Computed values

HfZrGa2 (space group C2), -4.5% biaxial strain in the (100) plane | r2SCAN | strain normal to the (100) plane 2.961 %
triclinic C₈H₆N₂O₂Se₄ (space group P1̄), (100) in-plane biaxial strain of -0.8% | r2SCAN+D3(BJ) | strain normal to the (100) plane 1.309 %
tetragonal Ni3 Pb4 Pd1 Pt4 (space group I4mm), (100) in-plane biaxial strain of -3% | r2SCAN | strain normal to the (100) plane 4.497 %
orthorhombic selenium dioxide (space group Pmc2₁), (100) in-plane biaxial strain of -1.5% | HSE06+D3 | strain normal to the (100) plane 0.139 %
orthorhombic mercury(II) chloride (space group Pnma), (100) in-plane biaxial strain of +4.5% | HSE06+D3 | strain normal to the (100) plane -2.024 %